9R-BaGeO3 (R-3m) / rigid-ion Morse (force field) / lowest optical phonon at the zone centre (negative if imaginary) 86.34 cm⁻¹
SnSi3O8 (C2), uniaxially strained by +3% along [010] / rigid-ion Morse (force field) / volume 15.3 Å³ per atom
Ga3N2Sb (P6_3mc) / DFT (PBE) / computed band gap 0.00 eV
CPb2O6 (C2) / MACE-MPA-0+D3(BJ) (machine-learned potential) (remark: without LO-TO splitting) / highest zone-center phonon frequency 973 cm⁻¹
TiC (Fm-3m), on the lattice of HfC / MACE-MPA-0 (machine-learned potential) / shear modulus (Hill average) 121.3 GPa / Young's modulus (Hill average) 266.3 GPa / elastic constant C11 229.7 GPa / elastic constant C12 50.80 GPa / elastic constant C44 148.8 GPa / Poisson's ratio (Hill average) 0.098 [experiment: unstrained TiC (face centered cubic, Fm-3m): shear modulus 186 GPa; unstrained TiC (phase not stated): Poisson's ratio 0.19 (near-stoichiometric); unstrained TiC (rocksalt, Fm-3m): Young's modulus 430 GPa]
MoWO5 (Amm2) / PET-OMat-S (machine-learned potential) / volume 14.1 Å³ per atom
TlCu3O2 (R-3m) / SevenNet-l3i5 (machine-learned potential) / elastic constant C44 4.95 GPa / Poisson's ratio (Hill average) 0.429 / longitudinal speed of sound in a polycrystal 2.966 km/s / transverse speed of sound in a polycrystal 1.045 km/s / elastic Debye temperature 138.9 K
CsBiNb2O7 (P4/mmm) / DFT (r2SCAN) / volume 15.6 Å³ per atom